First-principles data

B3LYP-D4/C-PCM gives the second saddle point along the reaction coordinate for Si–Ge cleavage by HF2⁻ in water (SiGe modeled as a Si(GeH3)2(OH)-GeH3 cluster) (3 further explicit waters, etchant at 1 mol/L, associative path; at this point: Si-Ge breaks) a Si-Ge distance (bond to the leaving group) of 3.543 Å and a magnitude of the imaginary frequency of 46 cm-1. B3LYP-D4/C-PCM predicts that the TS1 structure for attack of HF on SiH2(OH)-Ge(SiH3)3 (a molecular model of SiGe) leading to Si–Ge cleavage in water (3 further explicit waters, etchant at 1 mol/L, associative path; at this point: Si-F forms and 2 H transfers) has a Si-Ge distance (bond to the leaving group) of 2.419 Å, a magnitude of the imaginary frequency of 502 cm-1, a Si-F distance (forming bond) of 1.926 Å and an angle between the forming bond and the bond to the leaving group of 86 degrees. B3LYP-D4/C-PCM predicts that the first transition state in the aqueous oxidation of the Si-Ge bond of Si(GeH3)(OH)2-GeH3 (a cluster model of SiGe) by H2O2 with H3O⁺ (3 further explicit waters, etchant at 1 mol/L, its parts already together, multistep oxidation; at this point: Si-O forms and 2 H transfers) has a Si-Ge distance (bond to the leaving group) of 2.399 Å, a magnitude of the imaginary frequency of 231 cm-1, a Si-O distance (forming bond) of 2.283 Å and an angle between the forming bond and the bond to the leaving group of 83 degrees. B3LYP-D4/C-PCM gives the third transition state in the aqueous oxidation of the Si-Ge bond of Si(OH)3-GeH3 (a cluster model of SiGe) by peracetic acid (3 further explicit waters, etchant at 1 mol/L, multistep oxidation; at this point: Ge-O forms, Si-Ge breaks, O-O breaks and H transfer) a Si-Ge distance (bond to the leaving group) of 2.477 Å and a magnitude of the imaginary frequency of 449 cm-1.